In3AlO6 (space group R3) (-0.8% isotropic strain within the (0001) plane) was studied in HSE06@PBE, where its theoretical bandgap equals 3.15 eV.

Within HSE06, Pb4SnSe5 (space group I4/mmm) is found to have a theoretical bandgap of 0.37 eV.